According to TM, orthorhombic AlIrMoW in Pmmm, orthorhombic has an E_f of -0.2 eV atom⁻¹.

At the WC level, monoclinic AgCuSe4Sr2 in C2/m, monoclinic (remark: doubtful: it includes the strain energy of another functional's geometry) shows an E_f of -0.9 eV atom⁻¹.

In experiments on BMn2 (I4/mcm), the formation enthalpy is -91.6 kJ/mol, or -0.316 eV/atom (tetragonal, 298 K). At the PET-OMat-S (machine-learned potential) level, tetragonal BMn2 in I4/mcm, tetragonal shows an E_f of -0.4 eV atom⁻¹.

At the HSE06+D3(BJ) level, orthorhombic As3C2Cu in Cmcm, orthorhombic shows an E_f of 1.1 eV atom⁻¹.

According to DFT-LDA, orthorhombic ordered K0.5Rb0.5O in Imm2, orthorhombic has an E_f of -1.5 eV atom⁻¹.

According to HSE06 hybrid DFT, TaZr3C2N2 in P-6m2 (remark: doubtful: it includes the strain energy of another functional's geometry) has an E_f of -1.3 eV atom⁻¹.

At the DFT-LDA level, K2ScCl5 in P4/mmm (remark: doubtful: it includes the strain energy of another functional's geometry) shows an E_f of -2.2 eV atom⁻¹.

According to HSE06 hybrid DFT, orthorhombic BGa2P3 in Imm2, orthorhombic has an E_f of -0.4 eV atom⁻¹.

At the r2SCAN meta-GGA level, cubic CuIn4 in Pm-3m, cubic shows an E_f of 0.1 eV atom⁻¹.

At the r²SCAN+SOC level, trigonal MoSSe3Ta in P3m1, trigonal (remark: doubtful: it includes the strain energy of another functional's geometry) shows an E_f of -0.9 eV atom⁻¹.

According to PBEsol+D3, monoclinic Br4LiNaSr in Cm, monoclinic has an E_f of -2.0 eV atom⁻¹.

According to r2SCAN meta-GGA, orthorhombic B4Ta3 in Immm, orthorhombic has an E_f of -0.8 eV atom⁻¹.

According to DFT-LDA, hexagonal FrInTe2 in P63/mmc, hexagonal has an E_f of -0.6 eV atom⁻¹.

According to MACE-MPA-0 (machine-learned potential), tetragonal PdTa2 in P4/nmm, tetragonal has an E_f of -0.3 eV atom⁻¹.

At the r2SCAN meta-GGA level, orthorhombic AlAs5Ga2In2 in Imm2, orthorhombic shows an E_f of -0.4 eV atom⁻¹.

At the HSE06 hybrid DFT level, tetragonal ordered Cs0.5Rb1.5Se in P-4m2, tetragonal (remark: doubtful: it includes the strain energy of another functional's geometry) shows an E_f of -1.2 eV atom⁻¹.

According to r2SCAN meta-GGA, tetragonal CsLiS2Zn in I-4m2, tetragonal has an E_f of -1.4 eV atom⁻¹.

At the r2SCAN meta-GGA level, rhombohedral CoCr3Nb2 in R-3m, rhombohedral shows an E_f of 0.1 eV atom⁻¹.

According to HSE06+D3(BJ), Te2PtS6 in C2/m has an E_f of -0.1 eV atom⁻¹.

According to OFR2, Sr2MgTeO6 in C2/m has an E_f of -2.4 eV atom⁻¹.

At the HSE06+D3(BJ) level, trigonal CSc2 in P-3m1, trigonal shows an E_f of -0.6 eV atom⁻¹.

At the MACE-MPA-0 (machine-learned potential) level, monoclinic ordered Ga0.25Al0.75N in C2/m, monoclinic shows an E_f of -0.9 eV atom⁻¹.

According to DFT (PBEsol), tetragonal AgAlO4Zn2 in I-42m, tetragonal has an E_f of -1.6 eV atom⁻¹.

At the BLYP level, monoclinic AgBr4CsCuLi in C2, monoclinic shows an E_f of -1.3 eV atom⁻¹.